{"formula": "Pt4SSe5Te2", "sg": "Pm", "case": "neutral S antisite on the Pt site (next to 4 Se and 2 Te), 24 atoms/cell", "xc": "r2SCAN+D3(BJ)", "mean outward shift of the defect site's first shell of neighbours [Å]": 0.092, "largest shift of a host atom [Å]": 0.132}
{"formula": "Ti3AuC", "sg": "Cmcm", "case": "neutral Ti antisite on the Au site, 30 atoms/cell", "xc": "r2SCAN", "mean outward shift of the defect site's first shell of neighbours [Å]": 0.000, "largest shift of a host atom [Å]": 0.063}
{"formula": "MgPd2Ag", "sg": "P4/mmm", "case": "neutral Ag vacancy, 32-atom cell", "xc": "r2SCAN", "mean outward shift of the defect site's first shell of neighbours [Å]": -0.052, "largest shift of a host atom [Å]": 0.060}
{"formula": "MgHgZn4S6", "sg": "P3m1", "case": "neutral Mg-on-Zn antisite (site 4 of 4), 36-atom cell", "xc": "HSE06", "mean outward shift of the defect site's first shell of neighbours [Å]": 0.069, "largest shift of a host atom [Å]": 0.071}
{"formula": "Ta5Nb3C8", "sg": "P4/mmm", "case": "neutral Ta vacancy (site 2 of 2), 32 atoms/cell", "xc": "r2SCAN", "mean outward shift of the defect site's first shell of neighbours [Å]": 0.027, "largest shift of a host atom [Å]": 0.077}
{"formula": "InGa6Sb7", "sg": "P1", "case": "neutral In antisite on the Ga site (site 1 of 6), 28 atoms/cell", "xc": "r2SCAN", "mean outward shift of the defect site's first shell of neighbours [Å]": 0.133, "largest shift of a host atom [Å]": 0.143}
{"formula": "Ni6GaAl5", "sg": "Cmmm", "case": "neutral Al vacancy (site 3 of 3), 36 atoms/cell", "xc": "r2SCAN", "mean outward shift of the defect site's first shell of neighbours [Å]": -0.017, "largest shift of a host atom [Å]": 0.035}
{"formula": "Cs2BrClF2", "sg": "I4mm", "case": "neutral Br vacancy, 30-atom cell", "xc": "r2SCAN", "mean outward shift of the defect site's first shell of neighbours [Å]": 0.305, "largest shift of a host atom [Å]": 0.353}
{"formula": "Ta2Sn3SSe9", "sg": "P1", "case": "neutral Se vacancy (site 5 of 9), 30 atoms/cell", "xc": "r2SCAN+D3(BJ)", "remark": "doubtful: the result may have an error that comes from the set-up or the analysis", "mean outward shift of the defect site's first shell of neighbours [Å]": 0.651}
{"formula": "TiFeNiAl", "sg": "F-43m", "case": "neutral Ti vacancy, 32 atoms/cell", "xc": "r2SCAN", "mean outward shift of the defect site's first shell of neighbours [Å]": -0.082, "largest shift of a host atom [Å]": 0.210}
{"formula": "TiW2Mo4Al", "sg": "R-3m", "case": "neutral Al-on-Ti antisite, 32-atom cell", "xc": "r2SCAN", "mean outward shift of the defect site's first shell of neighbours [Å]": 0.023, "largest shift of a host atom [Å]": 0.035}
{"formula": "Zr3Ti2Ir3", "sg": "P63/mcm", "case": "neutral Ir vacancy, 32 atoms/cell", "xc": "r2SCAN", "mean outward shift of the defect site's first shell of neighbours [Å]": 0.037, "largest shift of a host atom [Å]": 0.167}